Computed values

When beta-HgS (uniaxial strain ε = -2.4% along [111]) is calculated with PET-OMat-S+D3(BJ) (machine-learned potential), the strain energy per atom is 2.964 meV per atom and the tension-positive uniaxial stress is -1.514 GPa.
We ran MACE-MPA-0 (machine-learned potential) on cubic La3Te4 (I-43d) (uniaxial strain ε = +2% along [110]) and found that its strain energy per atom is 1.649 meV per atom and its tension-positive uniaxial stress is 0.768 GPa.
When chalcopyrite ZnSnSb2 (+3% strain along [100], no Poisson relaxation) is calculated with r2SCAN+SOC, the strain energy per atom is 6.076 meV per atom and the tension-positive uniaxial stress is 2.033 GPa.
When rhombohedral IrIn6O12 (R-3) (uniaxial strain ε = +1% along [0001]) is calculated with DFT (PBEsol), the strain energy per atom is 0.597 meV per atom and the tension-positive uniaxial stress is 1.720 GPa.
We ran SevenNet-0 (machine-learned potential) on In2Ga3As2Bi3 (Imm2) (+0.75% biaxial strain in the (001) plane) and found that its strain energy per atom is 0.457 meV per atom and its ⟨σ∥⟩ (tension positive) is 0.307 GPa.
We ran r2SCAN+D3(BJ) on 2H-WS2 (sheared by +1.2% between the [1-100] and [0001] axes) and found that its strain energy per atom is 0.137 meV per atom and its shearing stress (τ) is 0.202 GPa.
We ran r2SCAN+rVV10 on h-BN (P63/mmc) (-3% biaxial strain in the (0001) plane) and found that its strain energy per atom is 61.59 meV per atom and its ⟨σ∥⟩ (tension positive) is -39.54 GPa.
We ran DFT (r2SCAN) on Pb2CdSSe2 (I4mm) (+1.6% biaxial strain in the (001) plane, other dimensions held) and found that its strain energy per atom is 4.736 meV per atom and its ⟨σ∥⟩ (tension positive) is 1.853 GPa.
We ran DFT (PBEsol) on trigonal Mg2Hg4SSe5 (P3m1) (biaxially strained by -2% in the (0001) plane) and found that its strain energy per atom is 5.707 meV per atom and its ⟨σ∥⟩ (tension positive) is -1.645 GPa.
When GeI3 (R-3) (+3% biaxial strain in the (10-10) plane, other dimensions held) is calculated with r2SCAN+D3(BJ), the strain energy per atom is 3.304 meV per atom and the ⟨σ∥⟩ (tension positive) is 0.422 GPa.
We ran rVV10 on triclinic C9H9NO2 (P-1) (biaxially strained by -1.2% in the (001) plane) and found that its strain energy per atom is 0.222 meV per atom and its ⟨σ∥⟩ (tension positive) is -0.349 GPa.
When orthorhombic NiGe (Pnma) (+1% biaxial strain in the (001) plane) is calculated with DFT (r2SCAN) (remark: doubtful), the strain energy per atom is 1.905 meV per atom.